DFT results

[transition-state theory on r2SCAN+rVV10] a-SiO2 with a surface OH coverage of 4.1 per nm², reaction C4H7O2* + H* → C3H8 + CO2* at a full inhibitor layer of butanoic acid (bound by nPrCOOH + OH* → C4H7O2* + H2O; 3.4 per nm²), supercell area of 1.45 nm² (remark: this method missed its lab check on layers' densities and losses; a higher saddle may lie on the way; one patch of a glass that a learned potential made; the slab has a lower form; with estimated vibrations): Arrhenius activation energy of the forward reaction (250 °C) = 3.53 eV, log10 of the prefactor of the forward reaction in s⁻¹ (250 °C) = 13.5, log10 of the rate constant of the forward reaction in s⁻¹ (250 °C) = -20.5, log10 of the reverse rate constant in s⁻¹ (250 °C) = 6.2
[transition-state theory on optB88-vdW//r2SCAN+rVV10] bare Ru(0001), reaction C3H7O* → C3H6O + H* at a full inhibitor layer of isopropanol (bound by iPrOH → C3H7O* + ½ H2; 3.8 per nm²), 1.57 nm² cell (remark: r2SCAN+rVV10 missed its lab check on layers' densities and losses; a higher saddle may lie on the way): Arrhenius activation energy of the forward reaction (250 °C) = 0.76 eV, log10 of the rate constant of the forward reaction in s⁻¹ (250 °C) = 5.9, log10 of the reverse rate constant in s⁻¹ (250 °C) = 5.6
[transition-state theory on r2SCAN+rVV10] Cu2O(100) slab with 5.6 bridge-bonded OH per nm² (native Cu oxide model), reaction C4H9S* → C4H8 + SH* at a full inhibitor layer of butanethiol (bound by BuSH + OH* → C4H9S* + H2O; 5.6 per nm²), supercell area of 1.43 nm² (remark: this method missed its lab check on layers' densities and losses): Arrhenius activation energy of the forward reaction (250 °C) = 2.34 eV, log10 of the prefactor of the forward reaction in s⁻¹ (250 °C) = 13.1, log10 of the rate constant of the forward reaction in s⁻¹ (250 °C) = -9.5, log10 of the reverse rate constant in s⁻¹ (250 °C) = -3.3, Arrhenius activation energy of desorption of the gaseous product (250 °C) = 0.36 eV, log10 of the prefactor of desorption of the gaseous product in s⁻¹ (250 °C) = 15.8
[transition-state theory on HSE06-D3(BJ)//r2SCAN+rVV10] a-HfO2 with a surface OH coverage of 6.7 per nm², reaction C4H10O3P* + H* → BuPO3H2 at a full inhibitor layer of butylphosphonic acid (bound by BuPO3H2 + OH* → PC4H10O3* + H2O; 3.3 per nm²), supercell area of 1.19 nm² (remark: r2SCAN+rVV10 missed its lab check on layers' densities and losses; an unconfirmed saddle; one patch of a glass that a learned potential made; other bonds change too; with estimated vibrations): Arrhenius activation energy of the forward reaction (250 °C) = 0.77 eV, log10 of the rate constant of the forward reaction in s⁻¹ (250 °C) = 6.4
[transition-state theory on r2SCAN+rVV10] amorphous Si3N4 with 4.3 NH2 and 4.3 NH per nm², reaction CHO2* + H* → H2 + CO2* at a full inhibitor layer of HCOOH (bound by HCOOH + NH2* → CHO2* + NH3; 4.3 per nm²), 1.16 nm² cell (remark: this method missed its lab check on layers' densities and losses; its edge-sharing tetrahedra may be unusually reactive; one patch of a glass that a learned potential made; the slab has a lower form): Arrhenius activation energy of the forward reaction (250 °C) = 3.51 eV, log10 of the prefactor of the forward reaction in s⁻¹ (250 °C) = 13.6, log10 of the rate constant of the forward reaction in s⁻¹ (250 °C) = -20.2, log10 of the reverse rate constant in s⁻¹ (250 °C) = 6.0
[transition-state theory on HSE06-D3(BJ)//r2SCAN+rVV10] a-TiO2 with a surface OH coverage of 4.1 per nm², reaction C4H9S* + H* → BuSH at a full inhibitor layer of butanethiol (bound by BuSH + OH* → C4H9S* + H2O; 2.7 per nm²), supercell area of 1.46 nm² (remark: r2SCAN+rVV10 missed its lab check on layers' densities and losses; a higher saddle may lie on the way; one patch of a glass that a learned potential made; the reference surface relaxed to a lower form): Arrhenius activation energy of the forward reaction (250 °C) = 0.82 eV, log10 of the rate constant of the forward reaction in s⁻¹ (250 °C) = 4.8, log10 of the reverse rate constant in s⁻¹ (250 °C) = 1.7
[transition-state theory on rev-vdW-DF2//r2SCAN+rVV10] bare copper(111), reaction CHO2* → H* + CO2 at a full inhibitor layer of HCOOH (bound by HCOOH → CHO2* + ½ H2; 6.7 per nm²), supercell area of 1.48 nm² (remark: r2SCAN+rVV10 missed its lab check on layers' densities and losses; a higher saddle may lie on the way; other bonds change too): Arrhenius activation energy of the forward reaction (250 °C) = 0.73 eV, log10 of the rate constant of the forward reaction in s⁻¹ (250 °C) = 6.8, log10 of the reverse rate constant in s⁻¹ (250 °C) = 4.6
[transition-state theory on HSE06-D3(BJ)//r2SCAN+rVV10] a-Al2O3 with a surface OH coverage of 7.2 per nm², reaction C3H4F3S* + H* → CF3C2H4SH at a full inhibitor layer of CF3C2H4SH (bound by CF3C2H4SH + OH* → C3H4SF3* + H2O; 2.7 per nm²), supercell area of 1.11 nm² (remark: r2SCAN+rVV10 missed its lab check on layers' densities and losses; one patch of a glass that a learned potential made; the slab has a lower form): Arrhenius activation energy of the forward reaction (250 °C) = 0.19 eV, log10 of the rate constant of the forward reaction in s⁻¹ (250 °C) = 11.2, log10 of the reverse rate constant in s⁻¹ (250 °C) = 12.9, Arrhenius activation energy of desorption of the gaseous product (250 °C) = 0.81 eV, log10 of the rate constant of desorption of the gaseous product in s⁻¹ (250 °C) = 10.7
[transition-state theory on r2SCAN+rVV10] bare tungsten(110), reaction CH3O3S* → CH3O2S* + O* at a full inhibitor layer of methanesulfonic acid (bound by MeSO3H → CH3SO3* + ½ H2; 6.1 per nm²), supercell area of 1.48 nm² (remark: this method missed its lab check on layers' densities and losses): Arrhenius activation energy of the forward reaction (250 °C) = 1.49 eV, log10 of the prefactor of the forward reaction in s⁻¹ (250 °C) = 13.6, log10 of the rate constant of the forward reaction in s⁻¹ (250 °C) = -0.7
[transition-state theory on r2SCAN+rVV10] bare molybdenum(110), reaction C4H10N* → C4H9N + H* at a full inhibitor layer of butylamine (bound by BuNH2 → C4H10N* + ½ H2; 5.9 per nm²), supercell area of 1.54 nm² (remark: this method missed its lab check on layers' densities and losses; a lower path may exist): Arrhenius activation energy of the forward reaction (250 °C) = 0.80 eV, log10 of the prefactor of the forward reaction in s⁻¹ (250 °C) = 13.3, log10 of the rate constant of the forward reaction in s⁻¹ (250 °C) = 5.6, log10 of the reverse rate constant in s⁻¹ (250 °C) = 1.4
[transition-state theory on r2SCAN+rVV10] a-Ta2O5 with a surface OH coverage of 4.7 per nm², reaction C4H12NOSi* + H* → C4H13NOSi at a full inhibitor layer of bis(dimethylamino)dimethylsilane (bound by SiMe2(NMe2)2 + H* → SiC4H12N* + C2H7N; 3.1 per nm²), supercell area of 1.27 nm² (remark: this method missed its lab check on layers' densities and losses; one patch of a glass that a learned potential made; the slab has a lower form): Arrhenius activation energy of the forward reaction (250 °C) = 0.45 eV, log10 of the prefactor of the forward reaction in s⁻¹ (250 °C) = 13.1, log10 of the rate constant of the forward reaction in s⁻¹ (250 °C) = 8.8, log10 of the reverse rate constant in s⁻¹ (250 °C) = 12.9, Arrhenius activation energy of desorption of the gaseous product (250 °C) = 1.58 eV, log10 of the prefactor of desorption of the gaseous product in s⁻¹ (250 °C) = 19.8
[transition-state theory on r2SCAN+rVV10] hydroxylated m-ZrO2(-111) with 4.5 bridging OH/nm², reaction C6H6N* + H* → aniline at a full inhibitor layer of aniline (bound by aniline + OH* → C6H6N* + H2O; 2.3 per nm²), supercell area of 1.33 nm² (remark: this method missed its lab check on layers' densities and losses): Arrhenius activation energy of the forward reaction (250 °C) = 0.23 eV, log10 of the prefactor of the forward reaction in s⁻¹ (250 °C) = 12.7, log10 of the rate constant of the forward reaction in s⁻¹ (250 °C) = 10.5, log10 of the reverse rate constant in s⁻¹ (250 °C) = 10.2, Arrhenius activation energy of desorption of the gaseous product (250 °C) = 1.61 eV, log10 of the prefactor of desorption of the gaseous product in s⁻¹ (250 °C) = 18.1